Calculated properties

Task: estimate the optB88-vdW result for HfZrSnTe6 (P312).
Answer: volume per atom 33.1 Å³ per atom

Q: What does TPSS give for SiGe7 (No. 146) (remark: doubtful: it includes the strain energy of another functional's geometry)?
A: The ΔH_mix from the Ia-3 end members Si and Ge is 13.50 meV per atom.

Q: What does PBEsol+D3(BJ) give for TlCl2Br (Cm)?
A: The volume per atom is 27.8 Å³ per atom.

Q: What does HISS+SOC give for TiTa2Cr (No. 123)?
A: The computed band gap is 0.00 eV.